{"compound": "bare C54-TiSi2(001)", "system": "surface Ti atom (bonded to H and 8 Si, and to Si of the adsorbate; level with the adsorbate-free surface's top heavy atom) beside intact adsorbed SiH2, coverage 0.64 per nm²", "method": "r2SCAN on r2SCAN+rVV10 geometries", "remark": "the thin slab distorts; the surface is metastable, as it has a lower form", "net Bader charge of the titanium atom in the ground state [e]": 1.26, "Bader charge on Ti in the core-hole state, including the charge of the hole [e]": 0.86}
{"compound": "bare TiN(100) surface", "system": "surface Ti atom (bonded to 5 N, and to C of the adsorbate; 0.1 Å below the adsorbate-free surface's top heavy atom; one of 2 alike) beside intact adsorbed BMe3, surface concentration Γ = 0.86 nm⁻²", "method": "r2SCAN on r2SCAN+rVV10 geometries", "net Bader charge of the titanium atom in the ground state [e]": 1.82, "Bader charge on Ti in the core-hole state, including the charge of the hole [e]": 1.45, "highest minus lowest initial-state Ti 2p3/2 core-level shift (CLS) among like atoms [eV]": 0.07}
{"compound": "bare anatase-phase TiO2 (101) substrate", "system": "surface Ti atom (bonded to 5 O, and to S of the adsorbate; 0.8 Å below the adsorbate-free surface's top heavy atom) beside intact adsorbed MeSH, surface concentration Γ = 0.86 nm⁻²", "method": "r2SCAN on r2SCAN+rVV10 geometries", "net Bader charge of the titanium atom in the ground state [e]": 2.26, "Bader charge on Ti in the core-hole state, including the charge of the hole [e]": 2.05}